Simulation summary

| Crystal | Symmetry | System | Method | Remark | Result |
|---|---|---|---|---|---|
| PbSnO4 | Cmmm | - | the study of doping limits (r2SCAN, against HSE06's band edges) | - | CBM energy minus n-type Fermi-level pinning energy -2.43 eV |
| Li1 Te10 Ti5 | P-1 | - | r2SCAN+rVV10 | - | E_f -0.87 eV per atom |
| PbHg7Zn24Se32 | Cm | - | HSEsol | - | E_f -0.71 eV per atom |
| Bi1 La3 O6 | R-3 | - | r²SCAN | - | particle elongation (Gibbs–Wulff construction) 1; degree of flatness of the equilibrium particle shape 1.14; surface energy weighted by Wulff facet area fractions 0.73 J/m^2; 5 nm particle formation energy -2.948 eV per atom; equilibrium crystal shape (ECS) sphericity Ψ 0.94 |
| Fe1 Mn3 | Pmmm | double counting: fixed, kelvin: 600 | r2SCAN+DMFT at 600 K with a fixed double counting, paramagnetic | - | calculated paramagnetic-phase band gap from dynamical mean-field theory 0.0 eV; largest long-lived local moment along one axis in paramagnetic DMFT 2.59 μ_B; largest instantaneous local magnetic moment along one axis from DMFT 3.09 μ_B |
| Cu1 O2 Pd1 | Pmna | - | r²SCAN | - | mass density 7.25 g/cm^3; formation energy with respect to competing phases -33 meV atom⁻¹; atomization energy per atom 4.13 eV per atom |
| La3 Ni1 | Pnma | - | r²SCAN | - | incompressibility 24 GPa |
| Cd1 Mn7 O12 | Im-3 | - | r²SCAN | - | mass density 5.75 g/cm^3; formation energy with respect to competing phases 22 meV atom⁻¹; atomization energy per atom 4.87 eV per atom; electronic density of states at the Fermi level N(E_F) 0.13 per eV per atom |
| Ir2 Mo1 O24 Sr7 Ti6 | P1 | - | r²SCAN | the magnetic order is undecided | maximum on-site magnetic moment 1.05 μ_B; magnetisation μ_0M 0.05 T; energetic preference for ferromagnetism over the lowest-lying alternative ordering 0.0 meV per magnetic atom |
| Ag1 Cd2 In1 S4 | Pmn21 | - | HSE06 | - | calculated bandgap 1.89 eV |
| B2 Cr5 Si1 | I4/mcm | (001) facet | the study of adsorption in HSE06+D4 (starting from r2SCAN's structures) | - | H adsorption energy (HSE06+D4) -0.46 eV; N adsorption energy (HSE06+D4) -1.42 eV; difference in adsorption energies ΔE_ads(H) − ΔE_ads(N) from D4-corrected HSE06 0.96 eV |
| Fe4 Ir1 | I4/m | (501) facet | r²SCAN | - | γ_surf 2.71 J/m^2 |
| Zr2BeSi | P21/m | - | r²SCAN | - | E_f -0.69 eV per atom |
| Cr2 Ge3 Ti3 | P63/mcm | - | r2SCAN+rVV10 | - | particle elongation (Gibbs–Wulff construction) 1; degree of flatness of the equilibrium particle shape 1.06; fraction of the Wulff shape covered by the predominant {hkl} family 43 %; surface energy weighted by Wulff facet area fractions 1.855 J/m^2; 5 nm particle formation energy -0.276 eV per atom; equilibrium crystal shape (ECS) sphericity Ψ 0.94 |
| Ba3SiO5 | I4/mcm | - | r²SCAN | - | magnetic moment 0.00 μB per atom |
| Al2CS | I-42d | - | r2SCANh | - | E_f -0.74 eV per atom |
| Bi1 In2 Te1 | R-3m | - | r²SCAN | - | E_f -0.19 eV per atom |
| Cu2 Mg1 S4 Si1 | Pmn21 | - | the study of doping limits (r2SCAN+rVV10, against HSE06's band edges) | - | CBM energy minus n-type Fermi-level pinning energy 2.05 eV; E_pin(p-type) − E_VBM 0.14 eV; larger of the n-type and p-type doping limits 2.05 eV |
| Ge1 Hf1 Ni1 | Pnma | - | r²SCAN | - | magnetic moment 0.00 μB per atom |
| Sc5AsSe4 | I4/m | - | r2SCAN+rVV10 | - | shear modulus μ 50 GPa; Young modulus 126 GPa |
| O4 Ti2 V1 | C2/m | - | r2SCAN+U | - | mass density 4.32 g/cm^3; formation energy with respect to competing phases 154 meV atom⁻¹; electronic density of states at the Fermi level N(E_F) 0.02 per eV per atom |
| Ag1 O32 Zr15 | P1 | - | r²SCAN | - | mass density 6.00 g/cm^3; formation energy with respect to competing phases 71 meV atom⁻¹; atomization energy per atom 7.18 eV per atom |
| Rb2 S4 Sn1 Zn1 | I-4 | - | the study of doping limits (r2SCAN, against HSE06's band edges) | - | CBM energy minus n-type Fermi-level pinning energy 1.01 eV; E_pin(p-type) − E_VBM 0.80 eV; larger of the n-type and p-type doping limits 1.01 eV |
| Ir3 Li1 Ti2 | P4/mmm | - | r²SCAN | - | incompressibility 205 GPa |